Calculated properties

Within DFT-r2SCAN, In4AgAu [P4/mmm] is found to have a N(E) within ~0.4 eV of EF of 0.322 states/eV per atom.
Within HISS, neutral antisite Fe on the Zn sublattice in ZnFe4W [F-43m] (24-atom cell) is found to have a N(E) within ~0.4 eV of EF of 0.340 states/eV per atom, a near-EF spin polarization of 20.70 %, a cell spin magnetic moment of 38.9 Bohr magnetons and a largest on-site spin moment of 3.406 Bohr magnetons.
Sr2NF [Fd-3m] was studied in DFT-PBEsol, where its bulk modulus K equals 62 GPa.
A film, in (100) orientation, of NiCaPN (about 7 Å thick (on the ordered crystal's own axes)) was studied in DFT-r2SCAN, where its WF equals 3.26 eV.